Calculated properties

Within PBEsol, the (0 0 1) surface of rutile (TiO2) (5.9 Å film) is found to have an EA of 4.15 eV. As measured, TiO2 (rutile, P42/mnm) has an electron affinity of 4 eV (single crystal, derived from Au barrier height, assuming effective mass 9 m0, Au Schottky barrier).